{"formula": "Ir4MgZnTi2", "sg": "I4/mmm", "xc": "SCAN", "mean density of states in a window of roughly ±0.2 eV centred on EF [states/eV per atom]": 0.095}
{"formula": "IrNiAg2Al6", "sg": "Amm2, #38", "xc": "PBEsol", "mean density of states in a window of roughly ±0.2 eV centred on EF [states/eV per atom]": 0.247}
{"formula": "Ba2CoAuN", "sg": "P4/mmm, #123", "case": "+1% (001) biaxial strain, out-of-plane dimension fixed", "xc": "MGGAC", "mean density of states in a window of roughly ±0.2 eV centred on EF [states/eV per atom]": 0.461}
{"formula": "TaPt2Se3Te3", "sg": "P3m1, #156", "case": "at the lattice parameters of VPt2Se3Te3", "xc": "LDA", "mean density of states in a window of roughly ±0.2 eV centred on EF [states/eV per atom]": 0.468}
{"formula": "Au2CuSnTe4", "sg": "I-42m, #121", "xc": "vdW-DF2", "mean density of states in a window of roughly ±0.2 eV centred on EF [states/eV per atom]": 0.456}
{"formula": "Ca2LaPt2PdPb3", "sg": "Amm2, #38", "xc": "optPBE-vdW", "mean density of states in a window of roughly ±0.2 eV centred on EF [states/eV per atom]": 0.624}
{"formula": "B2 MnPd", "sg": "Pm-3m", "case": "+2.4% biaxial strain in the (001) plane, other dimensions held", "xc": "PBEsol+SOC", "remark": "not the ground state", "mean density of states in a window of roughly ±0.2 eV centred on EF [states/eV per atom]": 0.553, "max. atomic spin moment ms [Bohr magnetons]": 3.928, "largest magnitude of the atomic orbital moment μL [Bohr magnetons]": 0.026, "observed": "unstrained MnPd (CuAuI type, P4/mmm): ordered moment 4.4 μB (for Mn, 298 K, neutron diffraction)"}
{"formula": "YBi", "sg": "Pm-3m, #221", "case": "at the lattice parameters of ScBi", "xc": "rMS-RPBEl", "mean density of states in a window of roughly ±0.2 eV centred on EF [states/eV per atom]": 1.062}
{"formula": "1T-NbSe2", "sg": "P-3m1", "case": "+2.4% uniaxial strain along [11-20], other dimensions held", "xc": "r2SCAN+D3(BJ)", "mean density of states in a window of roughly ±0.2 eV centred on EF [states/eV per atom]": 0.635, "average vF [10⁵ m/s]": 4.323, "strain energy Es [meV/atom]": 5.191, "σ (uniaxial, tension positive) [GPa]": 3.074}
{"formula": "In2NSb", "sg": "P3m1", "xc": "HLE17", "mean density of states in a window of roughly ±0.2 eV centred on EF [states/eV per atom]": 0.392}
{"formula": "CsCl-type PbS", "case": "at 6 GPa", "xc": "PBEsol+D3", "remark": "doubtful", "mean density of states in a window of roughly ±0.2 eV centred on EF [states/eV per atom]": 0.417}
{"formula": "Pt3AuZn4", "sg": "P4/mmm", "case": "+1.5% uniaxial strain along [100]", "xc": "SCAN+rVV10", "mean density of states in a window of roughly ±0.2 eV centred on EF [states/eV per atom]": 0.229}
{"formula": "HfFe4Zr", "sg": "F-43m, #216", "case": "-2% axial strain in the [001] direction", "xc": "r2SCAN+rVV10", "mean density of states in a window of roughly ±0.2 eV centred on EF [states/eV per atom]": 0.532, "spin polarization near the Fermi level [%]": 3.31, "max. atomic spin moment ms [Bohr magnetons]": 2.433, "orbital magnetic moment of the most magnetic element [Bohr magnetons]": 0.047, "strain energy Es [meV/atom]": 3.731, "σ (uniaxial, tension positive) [GPa]": -4.035}
{"formula": "Ru2CoSn", "sg": "F-43m, #216", "xc": "MS1", "mean density of states in a window of roughly ±0.2 eV centred on EF [states/eV per atom]": 0.751, "average vF [10⁵ m/s]": 3.174, "spin polarization near the Fermi level [%]": 12.18, "max. atomic spin moment ms [Bohr magnetons]": 1.725}
{"formula": "U2N2S", "sg": "P-3m1", "xc": "PBEsol+SOC", "mean density of states in a window of roughly ±0.2 eV centred on EF [states/eV per atom]": 1.575, "max. atomic spin moment ms [Bohr magnetons]": 0.865, "largest magnitude of the atomic orbital moment μL [Bohr magnetons]": 1.440, "observed": "ordered moment 1.3 μB (for U, 4.2 K)"}
{"formula": "PdHBr6", "sg": "C2/m, #12", "xc": "rev-vdW-DF2", "mean density of states in a window of roughly ±0.2 eV centred on EF [states/eV per atom]": 0.858}
{"formula": "Nb8In", "sg": "I4/mmm, #139", "xc": "rMS-RPBEl", "mean density of states in a window of roughly ±0.2 eV centred on EF [states/eV per atom]": 1.062}
{"formula": "TaVGe", "sg": "Imma, #74", "xc": "r2SCAN+SOC", "mean density of states in a window of roughly ±0.2 eV centred on EF [states/eV per atom]": 0.649}
{"formula": "BiVCl6", "sg": "R-3, #148", "xc": "PBEsol+SOC", "mean density of states in a window of roughly ±0.2 eV centred on EF [states/eV per atom]": 0.713, "max. atomic spin moment ms [Bohr magnetons]": 1.816, "largest magnitude of the atomic orbital moment μL [Bohr magnetons]": 0.074}
{"formula": "SrCrF6", "sg": "Fm-3m, #225", "xc": "LDA", "mean density of states in a window of roughly ±0.2 eV centred on EF [states/eV per atom]": 0.966, "spin polarization near the Fermi level [%]": 100, "max. atomic spin moment ms [Bohr magnetons]": 1.566}
{"formula": "TiIrCuIn", "sg": "F-43m, #216", "case": "(111) in-plane biaxial strain of -0.8%", "xc": "r2SCAN", "mean density of states in a window of roughly ±0.2 eV centred on EF [states/eV per atom]": 0.785, "average vF [10⁵ m/s]": 3.125, "strain energy Es [meV/atom]": 1.736, "mean in-plane stress σ∥ (positive = tensile) [GPa]": -2.104}
{"formula": "AlB4Sb3As2", "sg": "R3m", "xc": "HSE06", "mean density of states in a window of roughly ±0.2 eV centred on EF [states/eV per atom]": 0.128}
{"formula": "TiIr", "sg": "P4/mmm, #123", "case": "-1.6% axial strain in the [001] direction", "xc": "TPSS", "mean density of states in a window of roughly ±0.2 eV centred on EF [states/eV per atom]": 0.991, "average vF [10⁵ m/s]": 4.170, "σ (uniaxial, tension positive) [GPa]": -3.267}
{"formula": "AlGa", "sg": "R-3m, #166", "case": "(0001) in-plane biaxial strain of -0.5%", "xc": "HSE06", "mean density of states in a window of roughly ±0.2 eV centred on EF [states/eV per atom]": 0.335, "average vF [10⁵ m/s]": 16.19}